## Ni4InSn6 (I-42m)
PBEsol+DMFT results
max. long-lived d moment (PM state): 0.046 μB
maximum instantaneous local moment of a d shell: 0.947 μB
QP mass enhancement: 1.136